Computed values

At the r²SCAN level, an O atom (bonded to 2 In and 1 Ga; 3.95 Å from the defect) at an O vacancy holding two H (charge +2; as one H on metal and a hydroxyl; the missing O was bonded to 2 In and 2 Ga; nearest metals Ga at 1.7 Å, In at 2.3 Å, In at 2.4 Å, Ga at 2.6 Å and In at 3.5 Å) in amorphous oxide with a metal composition of In:Ga:Zn = 3:2:1 (remark: such values missed their lab check; a learned potential made the glass; the sign means little, as η is near 1) shows a ¹⁷O NMR quadrupolar coupling parameter C_Q of -5.58 MHz and an EFG tensor asymmetry of 0.95.

At the HSE06 on r2SCAN geometries level, an O atom (bonded to 3 Ga; 3.67 Å from the defect) at an O vacancy holding one H (charge +1; as H on metal; the missing O was bonded to 1 In and 3 Ga; nearest metals Ga at 1.9 Å, Ga at 1.9 Å, Ga at 2.2 Å, In at 2.3 Å and Ga at 3.4 Å) in a-In-Ga-O (cation ratio In:Ga = 1:2) (remark: such values missed their lab check; a learned potential made the glass) shows a ¹⁷O NMR quadrupolar coupling parameter C_Q of 4.60 MHz.

According to r²SCAN, an O atom (bonded to 1 In and 3 Zn; 2.53 Å from the defect) at an O vacancy holding two H (charge 0; as two H on metals; the missing O was bonded to 2 In and 2 Zn; nearest metals Zn at 2.1 Å, Zn at 2.1 Å, In at 2.2 Å, In at 2.8 Å and Zn at 3.2 Å) in a-In-Zn-O (cation ratio In:Zn = 1:5) (remark: such values missed their lab check; a learned potential made the glass) has a ¹⁷O NMR quadrupolar coupling parameter C_Q of 2.15 MHz and an EFG tensor asymmetry of 0.18.

At the HSE06 on r2SCAN geometries level, an O atom (bonded to 2 In, 1 Ga and 1 Zn; 3.38 Å from the defect) at an O vacancy with one H 2.6 Å away (charge -1; as H on metal; the missing O was bonded to 1 In, 1 Ga and 2 Zn; the metals nearest to the vacant site are Ga at 1.6 Å, In at 1.7 Å, Zn at 2.2 Å, Zn at 2.3 Å and Zn at 3.6 Å) in amorphous oxide with a metal composition of In:Ga:Zn = 2:1:1 (remark: such values missed their lab check; a learned potential made the glass; metals trap two of the electrons, and in HSE06 such forms are almost never as stable as charge +1) shows a ¹⁷O NMR quadrupolar coupling parameter C_Q of -1.77 MHz.

At the LAK on r2SCAN geometries level, an O atom (bonded to 3 In and 1 Zn at 2.09 to 2.30 Å) in amorphous In-Ga-Zn oxide (In:Ga:Zn = 3:1:1) (defect-free, quenched sample 7) (remark: such values missed their lab check; a learned potential made the glass) shows a ¹⁷O NMR quadrupolar coupling parameter C_Q of -2.23 MHz.

According to r²SCAN, an O atom (bonded to 1 Ga and 2 Zn; 3.78 Å from the defect) at interstitial H (charge -1; as a hydroxyl; nearest metals Zn at 2.5 Å, Ga at 2.5 Å, Zn at 2.6 Å, Zn at 2.7 Å and Zn at 3.0 Å) in a-Ga-Zn-O (cation ratio Ga:Zn = 1:2) (remark: such values missed their lab check; a learned potential made the glass; metals trap two of the electrons, and in HSE06 such forms are almost never as stable as charge +1; includes a lasting rearrangement of the glass) has a ¹⁷O NMR quadrupolar coupling parameter C_Q of 3.88 MHz and an EFG tensor asymmetry of 0.78.

At the HSE06 on r2SCAN geometries level, an O atom (bonded to 2 Ga and 1 Zn; 1.66 Å from the defect) at interstitial H (charge -1; as a hydroxyl; nearest metals Ga at 2.4 Å, Ga at 2.4 Å, Ga at 2.7 Å, Zn at 2.8 Å and Ga at 3.1 Å) in a-Ga-Zn-O (cation ratio Ga:Zn = 2:1) (remark: such values missed their lab check; a learned potential made the glass; metals trap two of the electrons; includes a lasting rearrangement of the glass; the sign means little, as η is near 1) shows a ¹⁷O NMR quadrupolar coupling parameter C_Q of 3.97 MHz.

At the HSE06 on r2SCAN geometries level, an O atom (neighbours Zn at 2.01 Å (which has 4 O), In at 2.09 Å (5 O), Zn at 2.15 Å (5 O), In at 2.15 Å (5 O); 2.88 Å from the defect) at interstitial H (charge -1; as H on metal; nearest metals In at 1.8 Å, In at 1.9 Å, Zn at 2.8 Å, Ga at 2.9 Å and Zn at 3.2 Å) in amorphous oxide with a metal composition of In:Ga:Zn = 5:1:3 (remark: such values missed their lab check; a learned potential made the glass; usually not the lowest form at this charge) shows a ¹⁷O NMR quadrupolar coupling parameter C_Q of -2.39 MHz and an EFG tensor asymmetry of 0.64.

According to HSE06 on r2SCAN geometries, an O atom (bonded to 3 Ga; 2.90 Å from the defect) at interstitial H (charge +1; as a hydroxyl; nearest metals Ga at 2.4 Å, Ga at 2.5 Å, Ga at 2.7 Å, Ga at 3.1 Å and Ga at 3.4 Å) in a-Ga-Zn-O (cation ratio Ga:Zn = 5:1) (remark: such values missed their lab check; a learned potential made the glass; includes a lasting rearrangement of the glass) has a ¹⁷O NMR quadrupolar coupling parameter C_Q of 5.52 MHz.

According to HSE06 on r2SCAN geometries, an O atom (bonded to 3 In and 1 Zn; 3.05 Å from the defect) at an O vacancy holding one H (charge -1; as H on metal; the missing O was bonded to 3 In; nearest metals In at 1.7 Å, In at 1.9 Å, In at 2.2 Å, In at 3.3 Å and In at 3.7 Å) in a-In-Zn-O (cation ratio In:Zn = 2:1) (remark: such values missed their lab check; a learned potential made the glass; it may ionize in a larger cell; metals trap two of the electrons, and in HSE06 such forms are almost never as stable as charge +1; the sign means little, as η is near 1) has a ¹⁷O NMR quadrupolar coupling parameter C_Q of 1.07 MHz.

At the LAK on r2SCAN geometries level, an O atom (bonded to 2 Ga and 1 Zn; 2.88 Å from the defect) at an O vacancy holding two H (charge +2; as one H on metal and a hydroxyl; the missing O was bonded to 2 Ga and 1 Zn; nearest metals Ga at 1.8 Å, Zn at 2.2 Å, Ga at 2.9 Å, Zn at 3.1 Å and Ga at 3.2 Å) in a-Ga-Zn-O (cation ratio Ga:Zn = 1:1) (remark: such values missed their lab check; a learned potential made the glass) shows a ¹⁷O NMR quadrupolar coupling parameter C_Q of 5.61 MHz.

According to HSE06 on r2SCAN geometries, an O atom (bonded to 2 Ga and 1 Zn; 3.09 Å from the defect) at interstitial H (charge +1; as a hydroxyl; nearest metals Ga at 2.5 Å, Zn at 2.6 Å, Zn at 2.9 Å, Zn at 2.9 Å and Zn at 3.0 Å) in amorphous Ga-Zn oxide (Ga:Zn = 1:5) (remark: such values missed their lab check; a learned potential made the glass) has a ¹⁷O NMR quadrupolar coupling parameter C_Q of 4.84 MHz.

According to r²SCAN, an O atom (bonded to 2 In and 1 Ga; 2.87 Å from the defect) at interstitial H (charge -1; as H on metal; nearest metals In at 1.8 Å, In at 1.9 Å, Ga at 2.8 Å, In at 3.1 Å and In at 3.4 Å) in a-In-Ga-O (cation ratio In:Ga = 3:1) (remark: such values missed their lab check; a learned potential made the glass; usually not the lowest form at this charge) has a ¹⁷O NMR quadrupolar coupling parameter C_Q of 5.89 MHz and an EFG tensor asymmetry of 0.49.

At the LAK on r2SCAN geometries level, an O atom (neighbours Ga at 1.84 Å (which has 4 O), In at 2.13 Å (5 O), In at 2.18 Å (6 O); 2.51 Å from the defect) at an O vacancy (charge 0; the missing O was bonded to 1 In and 2 Ga; nearest metals Ga at 1.5 Å, Ga at 1.7 Å, In at 2.2 Å, Ga at 3.5 Å and Ga at 3.6 Å) in a-In-Ga-O (cation ratio In:Ga = 1:5) (remark: such values missed their lab check; a learned potential made the glass; the sign means little, as η is near 1) shows a ¹⁷O NMR quadrupolar coupling parameter C_Q of 3.51 MHz and an EFG tensor asymmetry of 0.91.

At the HSE06 on r2SCAN geometries level, an O atom (bonded to 1 In and 2 Ga; 3.54 Å from the defect) at interstitial H (charge -1; as H on metal; nearest metals Ga at 1.6 Å, Ga at 2.1 Å, In at 3.1 Å, Ga at 3.3 Å and Ga at 3.4 Å) in amorphous In-Ga-Zn oxide (In:Ga:Zn = 1:4:1) (remark: such values missed their lab check; a learned potential made the glass; usually not the lowest form at this charge; includes a lasting rearrangement of the glass) shows a ¹⁷O NMR quadrupolar coupling parameter C_Q of 4.00 MHz.

According to LAK on r2SCAN geometries, an O atom (neighbours Zn at 1.98 Å (which has 4 O), Zn at 2.09 Å (4 O), In at 2.10 Å (4 O), Zn at 2.13 Å (3 O); 2.38 Å from the defect) at an O vacancy with one H 2.5 Å away (charge -1; as H on metal; the missing O was bonded to 1 In and 3 Zn; the metals nearest to the vacant site are In at 1.6 Å, Zn at 1.8 Å, Zn at 1.8 Å, Zn at 2.1 Å and In at 3.4 Å) in a-In-Zn-O (cation ratio In:Zn = 1:2) (remark: such values missed their lab check; a learned potential made the glass; it may ionize in a larger cell; metals trap two of the electrons, and in HSE06 such forms are almost never as stable as charge +1) has a ¹⁷O NMR quadrupolar coupling parameter C_Q of 1.93 MHz and an EFG tensor asymmetry of 0.50.

At the LAK on r2SCAN geometries level, an O atom (bonded to 1 In and 2 Ga; 2.81 Å from the defect) at interstitial H (charge +1; as a hydroxyl; nearest metals Ga at 2.4 Å, In at 2.5 Å, Zn at 2.6 Å, Zn at 2.7 Å and In at 3.2 Å) in amorphous oxide with a metal composition of In:Ga:Zn = 2:1:3 (remark: such values missed their lab check; a learned potential made the glass; includes a lasting rearrangement of the glass) shows a ¹⁷O NMR quadrupolar coupling parameter C_Q of 4.61 MHz.

At the HSE06 on r2SCAN geometries level, an O atom (bonded to 2 In and 1 Ga; 2.57 Å from the defect) at interstitial H (charge +1; as a hydroxyl; nearest metals Ga at 2.4 Å, In at 2.6 Å, Ga at 2.9 Å, In at 2.9 Å and In at 3.1 Å) in a-In-Ga-O (cation ratio In:Ga = 2:1) (remark: such values missed their lab check; a learned potential made the glass) shows a ¹⁷O NMR quadrupolar coupling parameter C_Q of 4.52 MHz.

At the r²SCAN level, an O atom (neighbours Zn at 1.95 Å (which has 4 O), Zn at 2.12 Å (4 O), In at 2.19 Å (5 O), In at 2.35 Å (6 O); 2.2 Å from the defect) at an O vacancy (charge +2; the missing O was bonded to 1 In and 4 Zn; nearest metals Zn at 2.0 Å, Zn at 2.1 Å, Zn at 2.3 Å, In at 2.4 Å and Zn at 3.0 Å) in a-In-Zn-O (cation ratio In:Zn = 1:3) (remark: such values missed their lab check; a learned potential made the glass; includes a lasting rearrangement of the glass) shows a ¹⁷O NMR quadrupolar coupling parameter C_Q of 2.67 MHz and an EFG tensor asymmetry of 0.59.

According to HSE06 on r2SCAN geometries, an O atom (bonded to 2 Ga and 2 Zn; 3.89 Å from the defect) at an O vacancy holding one H (charge +1; as H on metal; the missing O was bonded to 2 In and 2 Ga; nearest metals Ga at 1.9 Å, Ga at 2.4 Å, In at 2.4 Å, In at 2.8 Å and In at 3.4 Å) in amorphous oxide with a metal composition of In:Ga:Zn = 2:3:1 (remark: such values missed their lab check; a learned potential made the glass) has a ¹⁷O NMR quadrupolar coupling parameter C_Q of 3.77 MHz.

According to r²SCAN, an O atom (bonded to 3 Ga; 3.96 Å from the defect) at interstitial H (charge +1; as a hydroxyl; nearest metals Ga at 2.4 Å, Ga at 2.4 Å, Ga at 2.5 Å, Ga at 2.5 Å and Ga at 2.6 Å) in a-Ga<sub>2</sub>O<sub>3</sub> (remark: such values missed their lab check; a learned potential made the glass) has a ¹⁷O NMR quadrupolar coupling parameter C_Q of 6.45 MHz and an EFG tensor asymmetry of 0.33.

According to LAK on r2SCAN geometries, an O atom (bonded to 1 In, 1 Ga and 1 Zn at 1.83 to 2.14 Å) in amorphous In-Ga-Zn oxide (In:Ga:Zn = 1:2:1) (defect-free, quenched sample 5) (remark: such values missed their lab check; a learned potential made the glass) has a ¹⁷O NMR quadrupolar coupling parameter C_Q of 2.65 MHz.

At the LAK on r2SCAN geometries level, an O atom (bonded to 2 In and 2 Ga at 1.87 to 2.40 Å) in amorphous oxide with a metal composition of In:Ga:Zn = 5:1:6 (melt-quench model no. 6, without defects) (remark: such values missed their lab check; a learned potential made the glass) shows a ¹⁷O NMR quadrupolar coupling parameter C_Q of 2.92 MHz.

According to HSE06 on r2SCAN geometries, an O atom (bonded to 1 In, 1 Ga and 1 Zn; 2.96 Å from the defect) at an O vacancy (charge +2; the missing O was bonded to 1 Ga and 3 Zn; nearest metals Zn at 2.0 Å, Zn at 2.5 Å, Zn at 2.8 Å, Zn at 2.8 Å and Ga at 3.0 Å) in amorphous In-Ga-Zn oxide (In:Ga:Zn = 1:3:6) (remark: such values missed their lab check; a learned potential made the glass; includes a lasting rearrangement of the glass) has a ¹⁷O NMR quadrupolar coupling parameter C_Q of 4.45 MHz.